compound; space group; case; method; remark; result
Zr3TiSb4; P-3m1; -; MACE-MPA-0 (machine-learned potential); -; formation energy per atom -0.6 eV atom⁻¹
NaMgSb; P4/nmm; uniaxial ε_[110] = +2%, ε⊥ = 0; DFT (PBEsol); -; frequency of the lowest Γ-point optical mode (negative values denote imaginary frequencies) 74.49 1/cm
CoTiN2; P3m1; -; r2SCAN+rVV10; doubtful: it includes the strain energy of another functional's geometry; formation energy per atom -0.9 eV atom⁻¹
CoPdAu2In; P3m1; +2% [0001] uniaxial strain; HSE06 hybrid DFT; -; "electronic density of states near the Fermi level (within about 0.4 eV) 0.370 states/eV per atom; largest atomic spin magnetic moment 2.144 μB; elastic strain energy 2.823 meV/atom; uniaxial normal stress (compression negative) 1.734 GPa"
Co2GaGe; Fm-3m; +2.25% [111] uniaxial strain; PBEsol+DMFT; -; "maximum PM-phase persistent d-shell moment 0.344 μB; max. instantaneous d moment 1.374 μB; effective mass enhancement 1.658"
TlNiAlF6; P312; -; DFT (PBEsol); -; atomic volume 15 Å^3/atom
Ba3ZnO4; Amm2; -; mBJ; -; calculated direct gap Eg,dir 3.886 eV
MoRuCoAl; Pmmm; -; HSE06 hybrid DFT; -; formation energy per atom -0.3 eV atom⁻¹
LiCaLuF6; P3; -0.8% [1-100] uniaxial strain; HSE06 hybrid DFT; -; calculated energy band gap 10.3 eV
C12H4I4O2S4; P-1; pressurized to 2 GPa; rVV10; -; frequency of the lowest Γ-point optical mode (negative values denote imaginary frequencies) 45.01 1/cm
NbGe; Immm; -0.75% [100] uniaxial strain; r2SCAN meta-GGA; -; "electronic density of states near the Fermi level (within about 0.2 eV) 0.267 states/eV per atom; ⟨vF⟩ 3.503 10⁵ m/s; elastic strain energy 0.538 meV/atom; uniaxial normal stress (compression negative) -1.139 GPa"
MgBeSnPbAs4; P1; -; MACE-MPA-0 (machine-learned potential); -; "vt (polycrystal) 1.938 km s⁻¹; θD^el 218.8 K"
LiAg2MoO3F3; R3; at the lattice parameters of Na2LiMoO3F3; HSE06 hybrid DFT; -; calculated energy band gap 3.5 eV
Mg2La3LuO8; Amm2; -; DFT (PBEsol); -; hole eff. mass (directional harmonic avg.) 1.831 m_e
C3H5NTe2; P-1; pressurized to 4 GPa; HSE06+D3; -; atomic volume 12 Å^3/atom
Fe4Pt4Ni; I4/mmm; -; SevenNet-0 (machine-learned potential); -; frequency of the lowest Γ-point optical mode (negative values denote imaginary frequencies) 18.39 1/cm